Calculated properties

| formula | system | method | remark | gas-phase-referenced F 1s CLS (C4F6, F bonded to C, F–C 1.31 Å) [eV] | initial-state part of the F 1s shift (relative to F bonded to C in gaseous C4F6, F-C 1.31 Å) [eV] | final-state (screening) part of the F 1s shift (relative to F bonded to C in gaseous C4F6, F-C 1.31 Å) [eV] |
|---|---|---|---|---|---|---|
| fluorinated monoclinic HfO2(-111), with 18.3 F per nm² | F atom (bonded to C; F-C 1.31 Å; one of 4 alike) of intact adsorbed hexafluorobutadiene, coverage 0.76 per nm² | r2SCAN ΔSCF on r2SCAN+rVV10 geometries | not checked against measurements; the surface is metastable, as it has a lower form | -0.55 | 0.36 | -0.91 |